Calculated properties

At the r²SCAN+rVV10 level, the removal of one surface atom as Ag(g) on initially bare Ag(100), after adsorbing 0.8 O per nm² (1.33 nm² cell) (remark: not checked against measurements; an upper bound) shows a ΔE_rem (minimum over sites found, any ligands supplied by the surface) of 3.75 eV.
At the r²SCAN ΔSCF on r²SCAN+rVV10 geometries level, a surface Ti atom (bonded to 5 O, and to N of the adsorbate; 1.5 Å below the adsorbate-free surface's top heavy atom; one of 2 alike) beside the adsorbed product of the step O-H* + Zr(NMe2)4 → O-Zr(NMe2)3* + HNMe2 on hydroxylated anatase TiO₂ (001) facet with 4.7 singly coordinated OH groups per nm² (0.78 nm⁻² coverage) (remark: its lab check passed, but had no case like this; the real surface's full reconstruction is left out; its calibration, in a metal, may not carry over; the product may have lower forms; less sure, as electrons probably drifted into a level that the hole pulls down; less sure for a transition metal in a compound) shows a Ti 2p3/2 BE (vs. E_vac of the adsorbate-free surface, one-point calibration to experiment) of 463.12 eV.
According to CCSD(T)//ωB97X-D3(BJ), ReOF₃⁻ formation by electron attachment to gas-phase ReO₂F₃ with loss of a neutral oxygen atom (remark: not checked against measurements; some of this molecule's thresholds have a large triples correction) has a 0 K thermochemical limit for the reaction of 2.68 eV.
At the r²SCAN level, a Zn atom (neighbours O at 1.94, 1.94 and 1.98 Å; H at 1.81 Å; nearest metal Zn at 2.73 Å; 1.81 Å from the defect) at an O vacancy holding one H (charge +1; as H on metal; the missing O was bonded to 4 Zn; nearest metals Zn at 1.9 Å, Zn at 1.9 Å, Zn at 2.0 Å, Zn at 2.5 Å and Zn at 3.5 Å) in amorphous In-Zn mixed oxide with a molar In-to-Zn ratio of 1:2 (remark: such values missed their lab check; a learned potential made the glass; the sign means little, as η is near 1) shows a QCC C_Q for Zn-67 of 15.4 MHz and a η (EFG) of 0.88.
According to r²SCAN on r²SCAN+rVV10 geometries, the reaction Si-N + HBr → Si-Br + H-N of one molecule with one Si-N bond in SiOCN (amorphous, 11 at% H, model formula Si₄₀O₄₀N₁₈C₁₀H₁₄) (site picked for a low transition state and a low product: 1.75 Å bond, attacked Si coordinated by 2 O and 2 N, leaving N coordinated by 3 Si at 125°, 126° to the bond) (remark: the same calculation in r2SCAN+rVV10 missed its lab check on reaction energies; the glass is a bond-switching model) has a reaction energy relative to the gas-phase molecule and the pristine glass (negative = exothermic) of -0.64 eV.
At the r²SCAN + T-matrix and Boltzmann transport level, Br_O in beta-gallium sesquioxide (threefold-coordinated O site with two octahedral Ga neighbors, +1 charge state, free-carrier scattering neglected, defect concentration 1 × 10²⁰ cm⁻³) (remark: this method missed its lab check on dopants that give free carriers; the longest shear waves are probably too slow) shows a mean phonon-defect scattering rate at 1 THz (mass perturbation only) of 0.070 ns⁻¹.
At the r²SCAN+rVV10//rev-vdW-DF2 level, the reaction Ti(CH3)2Cp2* → Ti(cyclo[CCHCHCHCH])(CH3)2(Cp)* + H* on Si-terminated C54-TiSi2(111) precovered with 8.8 Cl per nm² (1.82 nm² surface supercell) (remark: the same calculation in rev-vdW-DF2 missed its lab check on clean surfaces' barriers; the barrier may be far too high, as the path may not begin at the reactant's lowest pose; the surface itself rearranges; counts from the reactant's rearranged layer; the top may be too high, as its layer is in a higher form than the reactant's; may include a further rebuilding of the surface; it binds differently on the clean surface) shows a difference in gas-referenced transition-state energy between the covered and clean surfaces (covered − clean) of 1.82 eV.
According to ωB97X-D3(BJ), the homogeneous gas reaction in which SnCl₂ and SiH₂I₂ swap ligands to yield SnClI and SiH₂ClI has an entropy of activation at 298 K and 1 bar (singlet pathway, from separated reactants) of -178.4 J/(mol K) and a ZPE correction to the singlet barrier height measured from the isolated reactants of 3.2 kJ/mol.
At the harmonic transition-state theory on RPBE//rev-vdW-DF2 level, the reaction SiH3N(CH3)2* → N(CH3)2* + SiH3* on Si-terminated CoSi2(111) precovered with 3.6 N(CH3)2 per nm² (1.12 nm² surface supercell) (remark: the barrier may be too high, as the path starts above the reactants' lowest state; the layer rearranges into a higher form than its reference, and a lower one may exist; the path may rise further; a lower path may have been missed; only an estimate, as no saddle converged; may be too fast, as any rise to the separated fragments isn't counted; the reactant is unbound in this method, so this means little) shows a decadic logarithm of the forward rate coefficient in s⁻¹ at 200 °C of -15.5, a decadic logarithm of the forward rate coefficient in s⁻¹ at 300 °C of -10.8 and a decadic logarithm of the forward rate coefficient in s⁻¹ at 400 °C of -7.6.
According to r²SCAN+rVV10//rev-vdW-DF2, MoO₂F₂(a) → MoO₂F(a) + F(a) on the Mo(110) surface with a preadsorbed oxygen density of 10.7 atoms/nm² (1.12 nm² surface supercell) (remark: the same calculation in rev-vdW-DF2 missed its lab check on clean surfaces' barriers; the layer rearranges into a higher form than its reference, and a lower one may exist; the layer has a lower arrangement that the search missed) has an activation barrier relative to the adsorbed reactant of 0.13 eV.
At the r²SCAN+rVV10 on r²SCAN geometries level, an interstitial Mn atom in organosilicate glass (SiCOH) with 25% CH₂ bridges (q = +1, cell-to-cell mean) (remark: not checked against measurements; the glass is a bond-switching model; an electronic state is unsure; a lower path may be missing) shows an effective migration barrier over 10 Å, measured from the lowest site of 0.86 eV.
According to r²SCAN, F on O's site in amorphous InGaZnO4 (at an O site originally bonded to Ga at 1.89 Å, Zn at 2.02 Å, In at 2.18 Å) (remark: a learned potential made the glass; not checked against measurements; one site in one model) has a Fermi level, counted upwards from the conduction band minimum, at which the ion takes two electrons and parts into a neutral O vacancy and a distant ion (charge +1) of 1.02 eV.
At the r²SCAN ΔSCF on r²SCAN+rVV10 geometries level, an Al atom (bonded to 3 N, and to Ru of the surface) of intact adsorbed Al(NMe2)3 on Ru(0001) with 1 ML of H in fcc sites (0.99 nm⁻² coverage) (remark: not checked against measurements; a bond of the surface opens) shows a core-level Al 2p3/2 binding-energy shift (relative to Al bonded to 3 N in gaseous Al(NMe2)3, after adding the adsorbate-free surface's work function) of -0.86 eV, an initial-state part of the Al 2p3/2 shift (relative to Al bonded to 3 N in gaseous Al(NMe2)3, after adding the adsorbate-free surface's work function) of 1.39 eV and a final-state (screening) part of the Al 2p3/2 shift (relative to Al bonded to 3 N in gaseous Al(NMe2)3, after adding the adsorbate-free surface's work function) of -2.25 eV.
At the HSE06 level, vanadium incorporated on the Zr sublattice in baddeleyite (zirconium(IV) oxide) (charge -2, spin 3/2, about C1 symmetry, nucleus: O with 2 Zr at 1.99 to 2.08 Å and 1 V at 2.17 Å, 2.17 Å from the atom with the most spin) shows a PAW-sphere p spin population of the atom of -0.005 electrons.
At the r²SCAN on r²SCAN+rVV10 geometries level, a surface Co atom (bonded to 9 Co, and to P of the adsorbate; level with the adsorbate-free surface's top heavy atom; one of 3 alike) beside reacted PCl3 (split into P (on Co) and 3 × Cl (on Co)) on bare Co(0001) slab (1.19 nm⁻² coverage) (remark: other products may be lower) shows a Bader charge on Co in the ground state of 0.00 e, a final-state Bader charge of Co, including the core-hole charge of -0.11 e, a site-resolved Co spin moment in the electronic ground state of 1.64 μ_B and a local spin moment of Co in the presence of the core hole of 0.32 μ_B.
At the r²SCAN+rVV10 level, an O vacancy near the interface of SiO₂ deposited on the polar faces of GaN (1.2 Å into the amorphous SiO2 from interface 1, the Ga face, (0001), of GaN against SiO2, total charge 0, reaction: the O vacancy + H2 → 2 H on its cations) (remark: one path at one site in one model; not checked against measurements) shows a formation energy of the initial state from the neutral site and gas-phase H₂ of -0.23 eV and a formation energy of the final state from the neutral site and gas-phase H₂ of -1.07 eV.
At the HSE06 on r²SCAN geometries level, an O atom (bonded to 3 In; 1.67 Å from the defect) at interstitial H (charge -1; as a hydroxyl; nearest metals In at 2.5 Å, In at 2.6 Å, In at 2.8 Å, In at 2.8 Å and In at 3.0 Å) in amorphous form of In₂O₃ (remark: such values missed their lab check; a learned potential made the glass; it may ionize in a larger cell; metals trap two of the electrons, and in HSE06 such forms are almost never as stable as charge +1; includes a lasting rearrangement of the glass) shows a ¹⁷O quadrupolar coupling constant C_Q of 3.62 MHz.
At the DD-r²SCAN level, the (C_Si–V_O) defect complex in low quartz (silicon(IV) oxide) (spin magnetic moments of 0 and 1 μB in charge states +2 and +1, respectively, metastable in charge state +2) (remark: one charge is never the lowest (negative U); the carrier changes its orbital on the way; one vibration describes it poorly; such barriers missed their lab check, and real ones can be far lower) shows a classical activation energy for hole capture at charge +1, from the CC diagram of 0.90 eV and a Marcus barrier for hole capture in charge state +1 of 0.35 eV.
According to r²SCAN, diffusion of the pair of substitutional Ti and a vacancy on Rh sites in bulk CsCl-type RhAl (remark: not checked against measurements; not relaxed in its magnetic state) has a diffusion barrier of 3.81 eV.
According to LDA, beryllium-doped HfO₂ in the polar Pca2_1 phase, Be on 3.12% of cation sites with compensating V_O on 1.56% of O sites (biaxially strained (-2%) (111) film, one Hf₃₁BeO₆₃ special quasi-random supercell, monodomain state, direction 1 the long axis and direction 3 the polar axis, with P measured from fluorite) (remark: not checked against measurements) has a stiffness coefficient C44 of 94 GPa, a stiffness coefficient C55 of 106 GPa and a stiffness coefficient C66 of 141 GPa.
At the r²SCAN level, a Zn atom (bonded to 4 O and 1 H; to 4 O without the defect; 1.93 Å from the defect) at an O vacancy holding two H (charge 0; as two H on metals; the missing O was bonded to 2 Ga and 2 Zn; nearest metals Ga at 2.2 Å, Ga at 2.4 Å, Zn at 2.5 Å, Zn at 2.6 Å and Ga at 3.6 Å) in amorphous Ga-Zn oxide (Ga:Zn = 2:1) (remark: not checked against measurements; a learned potential made the glass; with the core hole its sign may differ) shows an initial-state Zn 1s core-level shift (CLS) from the mean Zn binding energy in the defect-free film of -0.50 eV and a ΔEB(Zn 1s, initial state) with respect to the same site in the defect-free cell of -0.23 eV.
According to r²SCAN, a Ga atom (bonded to 5 O; 3.36 Å from the defect) at interstitial H (charge +1; as a hydroxyl; nearest metals Zn at 2.5 Å, Ga at 2.6 Å, In at 2.6 Å, Ga at 2.8 Å and Ga at 2.8 Å) in amorphous In-Ga-Zn-O (In:Ga:Zn = 1:4:1) (remark: not checked against measurements; a learned potential made the glass; includes a lasting rearrangement of the glass; without the cell's charged background, about 0.2 eV higher per unit of positive charge; with the core hole its sign may differ) has an initial-state Ga 1s core-level shift (CLS) from the mean Ga binding energy in the defect-free film of 0.07 eV and a ΔEB(Ga 1s, initial state) with respect to the same site in the defect-free cell of 0.11 eV.
According to ωB97M-V/SMD//B3LYP-D4, the second transition state in the aqueous cleavage of the Si-O bond of SiH(SiH3)2-OH (a cluster model of silicon) by acid hydrolysis with H3O⁺ (3 further explicit waters, etchant at 1 mol/L, associative path; at this point: Si-O breaks and H transfer) has a Wiberg bond order (WBO) of the silicon–oxygen bond to the leaving group of 0.18, an intrinsic atomic orbital (IAO) charge on the Si center of 0.60 e and a partial charge on the leaving oxygen from intrinsic atomic orbital analysis of -0.74 e.
According to HSE06, the (Si_Hf–Zr_Hf) defect complex in HfO₂ (hafnium(IV) oxide) (space group Pca2₁, orthorhombic) (charge -1, spin 1/2, about C1 symmetry, nucleus: O with 1 Si at 1.71 Å and 2 Hf at 2.11 to 2.23 Å, 1.71 Å from the atom with the most spin) (remark: the electron may be partly the host's own) has a PAW-sphere p spin population of the atom of 0.033 electrons.
According to r²SCAN, dissolved Ru in OsAl (space group Pm3̄m, cubic) (chemical potentials bounded by the elemental phases or spontaneous vacancy formation, competing compounds not considered) (remark: this method missed its lab check; this route is in doubt) has an activation energy for Os-vacancy-mediated diffusion at equilibrium under Os-rich conditions, referenced to the most stable site of 4.25 eV, an equilibrium activation energy for diffusion by the Al vacancy mechanism, relative to its most stable site (Os-rich limit) of 7.55 eV, an equilibrium activation energy for diffusion by the Os vacancy mechanism, relative to its most stable site (Al-rich limit) of 3.37 eV and an activation energy for Al-vacancy-mediated diffusion at equilibrium under Al-rich conditions, referenced to the most stable site of 10.20 eV.
According to optB86b-vdW, parallel bilayer GaSe sliding from the AbbA BccB to the AbbA CaaC configuration (layers pressed together at 1 GPa, registry given from bottom to top, anions as capital letters) (remark: not checked against measurements; sensitive to the choice of valence shells) has a Frenkel-Kontorova shear soliton energy of 0.841 eV/nm, an EDW (tensile wall, FK model) of 1.353 eV/nm and a tensile domain wall thickness in the FK model of 5.33 nm.
At the r²SCAN on r²SCAN+rVV10 geometries level, an O atom (bonded to C and Al, and to Al of the surface) of intact adsorbed AlMe2(OiPr) on bare Al(111) slab (0.91 nm⁻² coverage) shows a Bader charge on O in the ground state of -1.49 e, a final-state Bader charge of O, including the core-hole charge of -0.89 e and a gain in QTAIM electron population of the adsorbate due to the core hole (exaggerates the charge transfer) of 0.59.
According to HSE06, a V_O carrying 2 extra H atoms near the amorphous SiO₂/orthorhombic HfO₂(100) interface (d = 0.3 Å from interface 1, in the o-HfO₂ region) (remark: one site in one model; the passivant doesn't stay bonded at the defect; its depth differs with its charge) has a total spin magnetisation in charge state +4 of 0.00 μ_B.
At the r²SCAN level, Si on Al's site next to Si on Al's site in wurtzite AlN (space group P63mc) (charge 0) shows a net atomic charge from Bader analysis for one N atom 1.4 Å from the center of the defect of -2.30 e, a net atomic charge from Bader analysis for one N atom 2.0 Å from the center of the defect of -2.38 e, a q_Bader(N) averaged over 2 atoms 2.1 Å from the defect center of -2.38 e, a q_Bader(Al) averaged over 2 atoms 2.9 Å from the defect center of 2.40 e, a net atomic charge from Bader analysis for one N atom 3.0 Å from the center of the defect of -2.39 e and a q_Bader(N) averaged over 2 atoms 3.2 Å from the defect center of -2.38 e.
At the HSE06 level, missing O atom near the interface of amorphous La₂O₃ with amorphous HfO₂ (1.2 Å from interface 2 in a-HfO₂, coordinated by 3 Hf and 1 La) (remark: one site in one model) shows a total spin magnetisation in charge state 0 of 0.00 μ_B and a shortest Hf–Hf internuclear distance across the vacancy with defect charge q = 0 of 3.10 angstrom.
At the r²SCAN level, an O atom (bonded to 3 In at 2.05 to 2.16 Å) in amorphous In-Ga-Zn-O (In:Ga:Zn = 10:1:1) (defect-free quenched configuration #5) (remark: such values missed their lab check; a learned potential made the glass) shows a ¹⁷O quadrupolar coupling constant C_Q of 4.79 MHz and a η (EFG) of 0.34.
At the LDA on r²SCAN+rVV10 geometries level, a short-circuited TiN(111)/Hf₀.₅Zr₀.₅O₂(001)/TiN(111) capacitor with a polar Pca2_1 film and Ti-terminated electrodes (8 cation planes thick, ordered alloy, rock-salt TiN strained to fit the film, abrupt single-domain model, polarization counted from cubic fluorite, with La in place of all the outermost cations and 1/2 O removed for each outermost cation at its top interface, polarized toward the top interface) (remark: not checked against measurements; sensitive to spin) shows an electric field in the film perpendicular to the interfaces (positive in the polarisation direction) of 0.5 MV/cm.